We ran WC on the (001) face of HfPtGe (Pnma) (slab thickness = 11.5 Å) (remark: doubtful: it includes the strain energy of another functional's geometry) and found that its surface energy is 2.4 J/m2.